Calculations on neutral silicon on the germanium site (Si(Ge)) in Ge3Si3N8 in R-3m (pure-element reservoirs, 28-atom supercell) with LAK (remark: doubtful: it includes the strain energy of another functional's geometry) yield a formation energy of -2.44 eV. With vdW-DF-cx, we obtain for a tin atom occupying an aluminum lattice site (Sn(Al)) in IrAl2 in P4/mmm (site fraction 1/16) (remark: doubtful: it includes the strain energy of another functional's geometry) a substitution energy of 0.66 eV. With DFT (PBEsol), we obtain for vacancy-ordered double perovskite cesium hexachlorostannate in Fm-3m a formation energy of -1.61 eV per atom. Calculations on the (100) facet of VIrO4 in Cmmm (12.6 Å slab) with DFT (LDA) yield a work function of 6.30 eV. Calculations on a 2D sheet of CdI2-type hafnium disulfide (layer count 1) with HSE06@PBE yield a calculated smallest direct gap of 3.158 eV. Calculations on a neutral native aluminum interstitial (Al(i)) in Al4GeO8 in C2/m (26-atom supercell) with DFT (r2SCAN) yield a calculated widest gap near the Fermi level of 2.402 eV and a calculated gap between filled and empty levels of 0.876 eV. Calculations on the (110) facet of gallium antimonide-I (17.6 Å slab) with PBE+rVV10L yield an electron affinity of 4.13 eV. In the lab, it shows an electron affinity of 4.06 eV (single crystal, (110) face, photoelectric threshold minus gap). Calculations on the (110) facet of zinc-blende aluminum arsenide (8.1 Å slab) with DFT (r2SCAN) yield an electron affinity of 4.14 eV. Experiment gives AlAs (F-43m) an electron affinity of 3.5 eV (approximate value).